Computed values

B2GP-PLYP-D3(BJ)//ωB97X-D3(BJ) predicts that the TaF4 + NiPr2 dissociation channel of the isolated TaF4(NiPr2) molecule (remark: not checked against measurements) has a bond dissociation energy D_0 of 4.00 eV.
ωB97M-V//ωB97X-D3(BJ) predicts that the gas-phase dissociation BH(iPr)2 → BH(iPr) + iPr (remark: not checked against measurements) has a bond dissociation energy D_0 of 4.19 eV.
r²SCAN-D4//ωB97X-D3(BJ) gives the gas-phase dissociation Sn(OH)(iPr-amd) → Sn(iPr-amd) + OH (iPr-amd: N,N'-diisopropylacetamidinato) (remark: not checked against measurements) a bond dissociation energy D_0 of 3.82 eV.
CCSD(T)//ωB97X-D3(BJ) predicts that the gas-phase dissociation BMe3(PMe3) → BMe2(PMe3) + CH3 (remark: not checked against measurements) has a bond dissociation energy D_0 of 3.63 eV.
r²SCAN-D4//ωB97X-D3(BJ) gives the gas-phase dissociation RuH(iPr-amd)(CO)2 → Ru(iPr-amd)(CO)2 + H (iPr-amd: N,N'-diisopropylacetamidinato) (remark: not checked against measurements) a bond dissociation energy D_0 of 2.83 eV.
PBE0-D3(BJ)//ωB97X-D3(BJ) predicts that the gas-phase dissociation Ir(iPr-amd)(C2H4) → Ir(C2H4) + iPr-amd (iPr-amd: N,N'-diisopropylacetamidinato) (remark: not checked against measurements) has a bond dissociation energy D_0 of 3.73 eV.
PBE0-D3(BJ)//ωB97X-D3(BJ) gives the gas-phase dissociation BCpMe2 → BMe2 + Cp (remark: not checked against measurements) a bond dissociation energy D_0 of 3.54 eV.
B2GP-PLYP-D3(BJ)//ωB97X-D3(BJ) gives the Cr(CO)4 + NH3 dissociation channel of the isolated Cr(CO)4(NH3) molecule (remark: not checked against measurements) a bond dissociation energy D_0 of 1.58 eV.
PBE0-D3(BJ)//ωB97X-D3(BJ) predicts that the gas-phase dissociation NiH(iPr-amd) → NiH + iPr-amd (iPr-amd: N,N'-diisopropylacetamidinato) (remark: not checked against measurements) has a bond dissociation energy D_0 of 3.02 eV.
CCSD(T)//ωB97X-D3(BJ) gives the gas-phase dissociation MoCpF2 → MoF2 + Cp (remark: not checked against measurements; a ground state's spin is unsure) a bond dissociation energy D_0 of 3.67 eV.
B2GP-PLYP-D3(BJ)//ωB97X-D3(BJ) gives the gas-phase dissociation TiCl3(dmae) → TiCl2(dmae) + Cl (dmae: 2-dimethylaminoethoxo) (remark: not checked against measurements) a bond dissociation energy D_0 of 3.67 eV.
B2GP-PLYP-D3(BJ)//ωB97X-D3(BJ) predicts that the gas-phase dissociation SbMe2(OiPr) → SbMe2 + OiPr (remark: not checked against measurements) has a bond dissociation energy D_0 of 3.08 eV.